Calculated properties

harmonic transition-state theory on RPBE//rev-vdW-DF2 predicts that the reaction Ti(N(CH3)2)* → Ti(CH3NCH2)* + H* on Si/Ti-terminated C54-TiSi2(131) (axes a < b < c) (remark: the barrier may be too low, as DFT didn't follow the whole path) has a log10 kf(200 °C) in s⁻¹ of 7.2, a log10 kf(300 °C) in s⁻¹ of 8.1, a log10 kf(400 °C) in s⁻¹ of 8.8 and a log10 of the reverse rate constant in s⁻¹ at 300 °C, per site at unit coverages of 9.5.

harmonic transition-state theory on RPBE//rev-vdW-DF2 predicts that SiCl3CH3(ads) → CH3(ads) + SiCl3(ads) on TaSi2(10-12) with Si termination (remark: the reactant is unbound in this method, so this means little) has a log10 kf(200 °C) in s⁻¹ of -8.3, a log10 kf(300 °C) in s⁻¹ of -4.8 and a log10 kf(400 °C) in s⁻¹ of -2.3.

harmonic transition-state theory on rev-vdW-DF2 predicts that the reaction Mo(CH3)Cl* → Mo(CH3)* + Cl* on Mo(321) (remark: this method missed its lab check on barriers) has a log10 kf(200 °C) in s⁻¹ of 12.1, a log10 kf(300 °C) in s⁻¹ of 12.2, a log10 kf(400 °C) in s⁻¹ of 12.3 and a log10 of the reverse rate constant in s⁻¹ at 300 °C, per site at unit coverages of 9.4.

harmonic transition-state theory on RPBE//rev-vdW-DF2 predicts that HCl* + * → Cl* + H* on Al/Ni-terminated NiAl(110), with * a surface site has a log10 kf(200 °C) in s⁻¹ of 10.0, a log10 kf(300 °C) in s⁻¹ of 10.4, a log10 kf(400 °C) in s⁻¹ of 10.7, a log10 of the reverse rate constant in s⁻¹ at 300 °C, per site at unit coverages of 5.1 and a log10 of the reaction probability per incident gas molecule at 300 °C of -3.6.

harmonic transition-state theory on RPBE//rev-vdW-DF2 predicts that the reaction SiCH3* → CH3* + Si* on Si-terminated ZrSi2(021) (axes c < a < b) has a log10 kf(200 °C) in s⁻¹ of -7.2, a log10 kf(300 °C) in s⁻¹ of -3.8, a log10 kf(400 °C) in s⁻¹ of -1.4 and a log10 of the reverse rate constant in s⁻¹ at 300 °C, per site at unit coverages of -3.2.

harmonic transition-state theory on optB88-vdW//rev-vdW-DF2 predicts that Ta(C2H5)Cl4(ads) → TaCl4(ads) + C2H5(ads) on Al3Ta(110) with Al termination (remark: the same calculation in rev-vdW-DF2 missed its lab check on barriers) has a log10 kf(200 °C) in s⁻¹ of 9.0, a log10 kf(300 °C) in s⁻¹ of 9.7 and a log10 kf(400 °C) in s⁻¹ of 10.2.

harmonic transition-state theory on RPBE//rev-vdW-DF2 predicts that AlH(CH2CHCH2)* dissociation to Al(CH2CHCH2)* + H* on the IrAl(110) surface exposing both Al and Ir has a log10 kf(200 °C) in s⁻¹ of 11.6, a log10 kf(300 °C) in s⁻¹ of 11.9, a log10 kf(400 °C) in s⁻¹ of 12.0 and a log10 of the reverse rate constant in s⁻¹ at 300 °C, per site at unit coverages of 10.0.

harmonic transition-state theory on RPBE//rev-vdW-DF2 gives the H-transfer step from adsorbed CH3C(CH2)CH3 to the Cu(111) surface, CH3C(CH2)CH3* → CH3C(CH)CH3* + H* (remark: the reactant is unbound in this method, so this means little) a log10 kf(200 °C) in s⁻¹ of -3.6, a log10 kf(300 °C) in s⁻¹ of -0.7 and a log10 kf(400 °C) in s⁻¹ of 1.3.

harmonic transition-state theory on rev-vdW-DF2 predicts that the reaction TiI* → Ti* + I* on Si-terminated TiSi(210) (axes b < c < a) (remark: this method missed its lab check on barriers) has a log10 kf(200 °C) in s⁻¹ of 2.1, a log10 kf(300 °C) in s⁻¹ of 3.8, a log10 kf(400 °C) in s⁻¹ of 5.1 and a log10 of the reverse rate constant in s⁻¹ at 300 °C, per site at unit coverages of 12.6.

harmonic transition-state theory on RPBE//rev-vdW-DF2 gives the conversion of adsorbed Ir(CH2CHCH2)(CO)3 and adsorbed oxygen into adsorbed Ir(CH2CCH2)(CO)3 and adsorbed OH on Ir(111) (remark: a bond is so stretched that an adsorbate may be little more than its pieces; a ligand is bound by another atom than usual; the barrier may be far too high, as the path may not begin at the reactant's lowest pose) a log10 k_fwd (s⁻¹ per site, unit coverages) at 200 °C of -3.3, a log10 k_fwd (s⁻¹ per site, unit coverages) at 300 °C of -0.4 and a log10 k_fwd (s⁻¹ per site, unit coverages) at 400 °C of 1.7.

harmonic transition-state theory on rev-vdW-DF2 predicts that CH3CH2CH2C* dissociation to CH3CH2CHC* + H* on the Al3Sc(111) surface exposing both Al and Sc (remark: this method missed its lab check on barriers) has a log10 kf(200 °C) in s⁻¹ of 9.1, a log10 kf(300 °C) in s⁻¹ of 9.9, a log10 kf(400 °C) in s⁻¹ of 10.5 and a log10 of the reverse rate constant in s⁻¹ at 300 °C, per site at unit coverages of 6.2.

harmonic transition-state theory on rev-vdW-DF2 gives the reaction Ru(C2H5)Cp(CO)2* → Ru(C2H5)Cp(CO)* + CO* on Ru(0001) precovered with 3.8 NH per nm² (simulation cell of 1.59 nm² in the surface plane) (remark: this method missed its lab check on clean surfaces' barriers; may be too fast, as any rise to the separated fragments isn't counted) a log10 kf(200 °C) in s⁻¹ of 9.6, a log10 kf(300 °C) in s⁻¹ of 10.2, a log10 kf(400 °C) in s⁻¹ of 10.7 and a log10 of the reactive sticking probability at 300 °C, assuming no blocking by the layer of 0.0.

harmonic transition-state theory on rev-vdW-DF2 predicts that the reaction SiH2N(C(CH3)(NCH(CH3)2))(CH(CH3)2)* → SiHN(C(CH3)(NCH(CH3)2))(CH(CH3)2)* + H* on Co/Si-terminated CoSi2(110) (remark: this method missed its lab check on barriers) has a log10 kf(200 °C) in s⁻¹ of 11.5, a log10 kf(300 °C) in s⁻¹ of 11.9, a log10 kf(400 °C) in s⁻¹ of 12.2 and a log10 of the reverse rate constant in s⁻¹ at 300 °C, per site at unit coverages of 11.3.

harmonic transition-state theory on rev-vdW-DF2 predicts that the reaction Mo(N(CH3)2)2(NH2)* + H* → Mo(N(CH3)2)(NH2)* + HN(CH3)2* on Mo/N-terminated β-Mo2N(001) (remark: this method missed its lab check on barriers; the saddle is only one stage's, and another may be higher; DFT didn't follow the whole path) has a log10 k_fwd (s⁻¹ per site, unit coverages) at 200 °C of -4.2, a log10 k_fwd (s⁻¹ per site, unit coverages) at 300 °C of -1.1, a log10 k_fwd (s⁻¹ per site, unit coverages) at 400 °C of 1.0 and a log10 of the reverse rate constant in s⁻¹ at 300 °C, per site at unit coverages of 0.9.

harmonic transition-state theory on RPBE//rev-vdW-DF2 gives the reaction CN* → C* + N* on Si-terminated hexagonal MoSi2(10-11) (remark: the surface itself rearranges; a much lower path may exist) a log10 kf(200 °C) in s⁻¹ of -8.8, a log10 kf(300 °C) in s⁻¹ of -5.0 and a log10 kf(400 °C) in s⁻¹ of -2.4.

harmonic transition-state theory on optB88-vdW//rev-vdW-DF2 predicts that the H-transfer step from adsorbed CH3NC to the Co(0001) surface, CH3NC* → CH2NC* + H* (remark: the same calculation in rev-vdW-DF2 missed its lab check on barriers) has a log10 kf(200 °C) in s⁻¹ of 1.2, a log10 kf(300 °C) in s⁻¹ of 2.9, a log10 kf(400 °C) in s⁻¹ of 4.2 and a log10 of the reverse rate constant in s⁻¹ at 300 °C, per site at unit coverages of 7.0.